DFT results

As1 Nb1 O10 Ta2 (space group Amm2, No. 38) ((001)-plane biaxial strain: +3%, cell clamped out of plane) was studied in DFT (PBE), where its average nearest-neighbor distance equals 1.834 Å, its distance from oxygen to the closest atom in its first coordination shell equals 1.729 Å and its maximum distance from O to its first-shell neighbors equals 2.034 Å.
nickel monoaluminide (NiAl) (space group R-3m, No. 166) (keeping the NiPt lattice) was studied in DFT (PBE), where its average nearest-neighbor distance equals 2.503 Å and its mean bond length between the Al site and its 12 nearest neighbours equals 2.734 Å.
intermetallic Fe₂Pt₃Pd₃ (space group P4mm, No. 99) (keeping the Fe₂Pt₃Ni₃ lattice) was studied in DFT (PBEsol), where its average nearest-neighbor distance equals 2.582 Å and its mean bond length between the Pd site and its 12 nearest neighbours equals 2.603 Å.
TiPI (space group P3m1) (on the lattice of ZrPI) was studied in PBE+D3(BJ), where its average nearest-neighbor distance equals 2.607 Å and its mean bond length between the Ti site and its 3 nearest neighbours equals 2.447 Å.
Within DFT (PBEsol), Hf₂TiO₆ (hafnium titanium oxide) (space group Immm, No. 71) (keeping the Hf₂ZrO₆ lattice) is found to have an average nearest-neighbor distance of 2.156 Å and a mean bond length between the Ti site and its 8 nearest neighbours of 2.151 Å.
Within DFT (PBEsol), Cu2FeSnS4 (space group Fmm2) (+3.38% shear strain between [010] and [100]) is found to have an average nearest-neighbor distance of 2.276 Å, a distance from tin to the closest atom in its first coordination shell of 2.486 Å and a maximum distance from Sn to its first-shell neighbors of 2.487 Å.
An ultrathin sheet of platinum diselenide (PtSe₂) (keeping the HfSe₂ lattice) was studied in DFT (PBE), where its average nearest-neighbor distance equals 2.535 Å, its thickness excluding van der Waals radii equals 2.591 Å and its mean bond length between the Pt site and its 6 nearest neighbours equals 2.535 Å.
Within DFT (PBEsol), Ba1 Cl1 P1 (space group I4mm, No. 107) (keeping the CaPCl lattice) is found to have an average nearest-neighbor distance of 2.531 Å and a mean bond length between the Ba site and its 5 nearest neighbours of 3.058 Å.
Ga3PAs2 (space group P63mc) (+1.6% biaxial strain in the (10-10) plane, other dimensions held) was studied in DFT (PBEsol), where its average nearest-neighbor distance equals 2.423 Å, its distance from phosphorus to the closest atom in its first coordination shell equals 2.398 Å and its maximum distance from P to its first-shell neighbors equals 2.421 Å.
Ta₃SnS₆ (tantalum tin sulfide) (space group P6₃/mcm, No. 193) ((11-20)-plane biaxial strain: +2%, cell clamped out of plane) was studied in DFT (PBEsol), where its average nearest-neighbor distance equals 2.507 Å, its distance from sulfur to the closest atom in its first coordination shell equals 2.462 Å and its maximum distance from S to its first-shell neighbors equals 2.483 Å.
Within rev-vdW-DF2, beta-PtI2 (space group P21/c) (+1.5% shear strain between [100] and [010]) is found to have an average nearest-neighbor distance of 2.625 Å, a distance from iodine to the closest atom in its first coordination shell of 2.618 Å and a maximum distance from I to its first-shell neighbors of 2.660 Å.
Within DFT (PBE), C1 N4 Si2 (space group Aea2, No. 41) ((001)-plane biaxial strain: +2%, cell clamped out of plane) is found to have an average nearest-neighbor distance of 1.517 Å, a distance from silicon to the closest atom in its first coordination shell of 1.727 Å and a maximum distance from Si to its first-shell neighbors of 1.769 Å.
Within PBE+D3(BJ), ordered GeS₁.₅Se₀.₅ (space group P3m1, No. 156) (keeping the Sn₂S₃Se lattice) is found to have an average nearest-neighbor distance of 2.533 Å and a mean bond length between the Ge site and its 6 nearest neighbours of 2.540 Å.
Within DFT (PBE), Sr₂HfTiO₆ (strontium hafnium titanium oxide) (space group P4/m, No. 83) ((001)-plane biaxial strain: +1.5%, cell clamped out of plane) is found to have an average nearest-neighbor distance of 2.155 Å, a distance from hafnium to the closest atom in its first coordination shell of 2.043 Å and a maximum distance from Hf to its first-shell neighbors of 2.099 Å.
An ultrathin sheet of Bi1 Sb1 Sn1 Te4 (in-plane εxx = εyy = +3%) was studied in DFT (PBEsol), where its average nearest-neighbor distance equals 3.089 Å, its thickness excluding van der Waals radii equals 10.76 Å, its distance from bismuth to the closest atom in its first coordination shell equals 3.063 Å and its maximum distance from Bi to its first-shell neighbors equals 3.259 Å.
Pt1 Se2 Te2 Ti1 (space group P3m1, No. 156) ((0001)-plane biaxial strain: +1.5%, cell clamped out of plane) was studied in PBE+D3(BJ), where its average nearest-neighbor distance equals 2.628 Å, its distance from titanium to the closest atom in its first coordination shell equals 2.579 Å and its maximum distance from Ti to its first-shell neighbors equals 2.822 Å.
Within rev-vdW-DF2, an ultrathin sheet of Ba1 Se2 Sn1 Te1 is found to have an average nearest-neighbor distance of 2.975 Å, a thickness excluding van der Waals radii of 7.764 Å, a lattice parameter along the a axis of 4.277 Å and a mean bond length between the Ba site and its 3 nearest neighbours of 3.044 Å.
CuGaW₂O₈ (copper gallium tungsten oxide) (space group P2, No. 3) (sheared by +1.5% between the [001] and [010] axes) was studied in DFT (PBEsol), where its average nearest-neighbor distance equals 1.889 Å, its distance from copper to the closest atom in its first coordination shell equals 2.035 Å and its maximum distance from Cu to its first-shell neighbors equals 2.201 Å.
intermetallic PdAuBi₈ (space group C222, No. 21) ([010] axis strained by -2.25%, remaining dimensions unchanged) was studied in DFT (PBEsol), where its average nearest-neighbor distance equals 2.903 Å, its distance from bismuth to the closest atom in its first coordination shell equals 2.878 Å and its maximum distance from Bi to its first-shell neighbors equals 3.595 Å.
An ultrathin sheet of Cd1 Cl6 Ge1 was studied in DFT (PBEsol), where its average nearest-neighbor distance equals 2.350 Å, its thickness excluding van der Waals radii equals 2.731 Å, its lattice parameter along the a axis equals 6.326 Å and its mean bond length between the Cl site and its 2 nearest neighbours equals 2.460 Å.
S1 Te1 W1 (space group Pm, No. 6) ([010] axis strained by -3%, remaining dimensions unchanged) was studied in r²SCAN+D3(BJ), where its average nearest-neighbor distance equals 2.525 Å, its distance from tungsten to the closest atom in its first coordination shell equals 2.387 Å and its maximum distance from W to its first-shell neighbors equals 2.895 Å.
Within DFT (PBE), breithauptite (nickel antimonide) ((0001)-plane biaxial strain: +1.5%, cell clamped out of plane) is found to have an average nearest-neighbor distance of 2.620 Å, a distance from antimony to the closest atom in its first coordination shell of 2.660 Å and a maximum distance from Sb to its first-shell neighbors of 2.660 Å.
Within DFT (PBEsol), an ultrathin sheet of nickel ditelluride (NiTe₂) is found to have an average nearest-neighbor distance of 2.532 Å, a thickness excluding van der Waals radii of 2.704 Å, a lattice parameter along the a axis of 3.708 Å and a mean bond length between the Ni site and its 6 nearest neighbours of 2.532 Å.
A sheet of CdCl2 was studied in DFT (PBE), where its average nearest-neighbor distance equals 2.670 Å, its thickness excluding van der Waals radii equals 2.876 Å, its lattice parameter along the a axis equals 3.896 Å and its mean bond length between the Cl site and its 3 nearest neighbours equals 2.670 Å.
InGa₅As₆ (indium gallium arsenide) (space group Pmm2, No. 25) (sheared by +2.25% between the [001] and [100] axes) was studied in DFT (PBEsol), where its average nearest-neighbor distance equals 2.460 Å, its distance from arsenic to the closest atom in its first coordination shell equals 2.443 Å and its maximum distance from As to its first-shell neighbors equals 2.615 Å.
V6PN2 (space group P-31m) (+2.25% shear strain between [11-20] and [1-100]) was studied in DFT (PBEsol), where its average nearest-neighbor distance equals 2.004 Å, its distance from nitrogen to the closest atom in its first coordination shell equals 1.976 Å and its maximum distance from N to its first-shell neighbors equals 1.981 Å.
Within DFT (PBEsol), Hf₂SnO₆ (hafnium tin oxide) (space group P-3m1, No. 164) (keeping the Hf₂TiO₆ lattice) is found to have an average nearest-neighbor distance of 2.127 Å and a mean bond length between the Sn site and its 8 nearest neighbours of 2.147 Å.
Within DFT (PBE), KCO2 (space group Pbam) (+3% shear strain between [010] and [001]) is found to have an average nearest-neighbor distance of 1.657 Å, a distance from oxygen to the closest atom in its first coordination shell of 1.264 Å and a maximum distance from O to its first-shell neighbors of 1.269 Å.
Within DFT (PBEsol), intermetallic Ag₄PdNiSn₂ (space group P-4m2, No. 115) (sheared by +4.5% between the [001] and [110] axes) is found to have an average nearest-neighbor distance of 2.712 Å, a distance from silver to the closest atom in its first coordination shell of 2.739 Å and a maximum distance from Ag to its first-shell neighbors of 3.061 Å.
Sr₂ZnN₂ (strontium zinc nitride) (space group I4/mmm, No. 139) ((100)-plane biaxial strain: +2%, cell clamped out of plane) was studied in DFT (PBEsol), where its average nearest-neighbor distance equals 2.134 Å, its distance from zinc to the closest atom in its first coordination shell equals 1.841 Å and its maximum distance from Zn to its first-shell neighbors equals 1.841 Å.
Within DFT (PBEsol), an ultrathin sheet of CeLaTe₆ (cerium lanthanum telluride) (in-plane εxx = εyy = -1%) is found to have an average nearest-neighbor distance of 3.118 Å, a thickness excluding van der Waals radii of 9.241 Å and a distance from lanthanum to the closest atom in its first coordination shell of 3.206 Å.
Pb2TiSnO6 (space group Pmm2) (+3.6% shear strain between [010] and [001]) was studied in DFT (PBEsol), where its average nearest-neighbor distance equals 2.038 Å, its distance from oxygen to the closest atom in its first coordination shell equals 1.783 Å and its maximum distance from O to its first-shell neighbors equals 2.140 Å.